Formula  Space group  Case  Method  Remark  Result
bixbyite In₂O₃  -  Zn_In–V_In center, 6-fold O-coordinated In site (mean distance 2.18 Å) and 6-fold O-coordinated In site (mean distance 2.19 Å), total magnetic moment 3 μB for q = +1 and 2 μB for q = 0  HISS  the same atoms are lower as another defect; the spin is unsure; this method missed its lab check  transition level above valence band (+1/0) 1.29 eV; transition level below conduction band (+1/0) 2.25 eV
α-quartz GeO₂  P3₁21, #152  Cd_Ge center  DD-RSH-CAM  not converged with the cell's size; the carriers may be the host's own; a charge may not be stable; the host's gap may be too wide  transition level above valence band (+4/+3) 1.77 eV; transition level below conduction band (+4/+3) 6.60 eV
zinc-blende GaP  F4̄3m, #216  As_Ga center, total spin moment of 0 μB in the 0 charge state and 1 μB in the -1 charge state  DD-r2SCAN  -  transition level above valence band (0/-1) 2.12 eV; transition level below conduction band (0/-1) 0.23 eV
monoclinic Al₇BN₈  Cm, #8  Tiᵢ center, ordered alloy  G₀W₀@r2SCAN + r2SCAN relaxation energies  a lower state may be missing; the guest may have taken a host atom's site; less sure for a partly filled d or f shell; an unsure finite-size correction; the host's gap may be too narrow; not converged with the cell's size; not checked against measurements  transition level above valence band (+4/+2) 1.55 eV
Ge4SeS3  P-1  interstitial Cr, an ordered alloy  r2SCAN+rVV10 with HSE06 band edges  a lower state may be missing; less sure for a partly filled d or f shell; a charge may not be stable  transition level above valence band (+3/+2) 0.28 eV; transition level below conduction band (+3/+2) 1.34 eV
monoclinic HfO2  P21/c  N on O's site next to Ta on Hf's site, in its lowest form at each charge  hybrid DFT (HSE06)  its two charges lie on unlike sites or axes; not checked against measurements  transition level above valence band (0/-1) 5.03 eV; pressure coefficient of the transition level's height above the valence band (0/-1) 17 meV/GPa; pressure coefficient of the transition level's depth below the conduction band (0/-1) -16 meV/GPa
diamond cubic Si  Fd3̄m, #227  Sb_Si–Siᵢ center, total spin moment of 1 μB in the 0 charge state and 0 μB in the -1 charge state  DFT (r2SCAN)  it has rearranged away from the named sites; this method missed its lab check  transition level above valence band (0/-1) 0.57 eV; transition level below conduction band (0/-1) 0.21 eV
α-GaN  -  Mg_Ga–P_N center, lowest-energy structure taken separately for each charge  hybrid DFT (HSE06)  the pair may not be bound; not checked against measurements  transition level above valence band (0/-1) 1.09 eV; pressure coefficient of the transition level's height above the valence band (0/-1) 3 meV/GPa; pressure coefficient of the transition level's depth below the conduction band (0/-1) 35 meV/GPa